Simulation summary

CaBa2I3Br3 (space group P-62m)
functional: r²SCAN+rVV10
crystallographic density Dx: 5.04 g/cc
energy above the lowest-energy combination of other phases: 44 meV per atom
cohesive energy per atom: 3.95 eV atom⁻¹